{"formula": "Ag3AsS4", "sg": "Pmn21", "xc": "HSE06 hybrid DFT", "me* [m0]": 0.21}
{"formula": "PtRh3Al", "sg": "Imm2", "xc": "DFT (PBEsol)", "atomic volume [Å³/atom]": 13.8}
{"formula": "C26H17F2NO4", "sg": "P-1", "case": "at 4 GPa", "xc": "r2SCAN+D3(BJ)", "calculated lowest direct bandgap [eV]": 2.868}
{"formula": "PdPtSi", "sg": "Amm2", "case": "+1.5% strain applied along the [100] axis", "xc": "PET-OMat-S (machine-learned potential)", "atomic volume [Å³/atom]": 14.7}